DFT results

Ba4RhP in P-1
functional: DFT (PBEsol)
unit-cell edge length a: 4.511 Å
unit cell dimension b: 7.914 Å
c: 8.026 Å
density: 4.179 g/cm3
mean NN distance: 3.053 Å
average distance from P to its 6 nearest neighbors: 3.116 Å

VTa₄Ge₃ in I4/mcm
functional: r2SCAN meta-GGA
unit-cell edge length a: 10.06 Å
c: 5.005 Å
density: 13.02 g/cm3
mean NN distance: 2.606 Å
shortest interatomic distance d_min: 2.503 Å

Ga₂SeS, As_{S} defect in a sheet, 1 in 8
functional: HSE06 hybrid DFT
unit-cell edge length a: 3.726 Å
unit cell dimension b: 6.450 Å
z_max − z_min of the atomic positions: 4.837 Å
average of the 3 shortest interatomic distances from the doping site: 2.412 Å
change in the in-plane area per atom: 1.622 %

Ru₅Si₃ in Pbam, Bi_{Ru} defect (next to 8 Ru and 6 Si), 1 in 20
functional: r2SCAN meta-GGA
unit-cell edge length a: 5.358 Å
unit cell dimension b: 9.941 Å
c: 4.020 Å
average of the 14 shortest interatomic distances from the doping site: 2.862 Å
volumetric strain based on volume per atom: 3.738 %

Fe3Ni4Al in C2/m
functional: r2SCAN meta-GGA
unit-cell edge length a: 5.139 Å
unit cell dimension b: 5.141 Å
c: 7.361 Å

SnCu₃ in P6₃/mmc
functional: r2SCAN meta-GGA
unit-cell edge length a: 5.507 Å
c: 4.276 Å

Sn₂Zn₂As₃Sb in P1
functional: r2SCAN meta-GGA
unit-cell edge length a: 5.981 Å
unit cell dimension b: 5.986 Å
c: 7.324 Å
density: 5.539 g/cm3
mean NN distance: 2.529 Å
average distance from Zn to its 4 nearest neighbors: 2.513 Å

Zn₃BeTe₄ in P3m1, B_{Be} defect, 1 in 4
functional: r2SCAN meta-GGA
unit-cell edge length a: 4.237 Å
c: 13.89 Å
average of the 4 shortest interatomic distances from the doping site: 2.479 Å
volumetric strain based on volume per atom: -0.562 %